Calculated properties

1. elemental rhodium (Rh) (Fm$\bar{3}$m), kink in the step along [1-10] on the (110) surface, modeled as a stepped and kinked (15 17 $\bar{3}$) surface, not reconstructed, inter-kink distance = 8.0 Å, terrace width = 10.1 Å: r2SCAN+rVV10 on rescaled PBEsol geometries (remark: this method missed its lab check; not converged with the slab's thickness or the k-mesh; run without spin, though a magnetic state lies lower) average thermal kink spacing estimated at 25 °C for non-interacting kinks 8400 nm, average thermal kink spacing estimated at 200 °C for non-interacting kinks 140 nm, average thermal kink spacing estimated at 400 °C for non-interacting kinks 18 nm